DFT results

r²SCAN+rVV10 gives C9H16O (#144) a nearest-neighbour bond length d(H–O) of 0.98 Å, a nearest-neighbour bond length d(C–H) of 1.09 Å and a C–C nearest-neighbor distance of 1.52 Å.
r2SCAN meta-GGA predicts that NbW (Fd-3m) has a Nb–Nb nearest-neighbor distance of 2.79 Å and a W–W nearest-neighbor distance of 2.79 Å.
r²SCAN+rVV10 gives (NH4)2SO3·H2O (P21/c) a nearest-neighbour bond length d(H–O) of 0.98 Å, a nearest-neighbour bond length d(N–H) of 1.03 Å and a nearest-neighbour bond length d(S–O) of 1.53 Å.
r²SCAN+rVV10 gives BaPdThTe3 (Cmcm) a nearest-neighbour bond length d(Pd–Te) of 2.74 Å, a nearest-neighbour bond length d(Th–Te) of 3.07 Å and a nearest-neighbour bond length d(Ba–Te) of 3.42 Å.